DFT results

Q: What does MACE-MPA-0 (machine-learned potential) give for AlCoNbPt in Pmmm, orthorhombic?
A: The Voigt–Reuss–Hill shear modulus is 68.98 GPa, the VRH Young's modulus is 185.4 GPa, the highest zone-center phonon frequency of the computed cell is 322.0 cm⁻¹, the VRH Poisson's ratio is 0.344, the v_L (polycrystal) is 5.192 km s⁻¹ and the transverse sound velocity v_t of the polycrystalline aggregate is 2.530 km s⁻¹.

Q: What does LAK give for face-centered cubic Sn?
A: The direction-averaged Drude plasma frequency is 10.52 eV and the orientation-averaged ρλ product is 7.100 10⁻¹⁶ Ω m².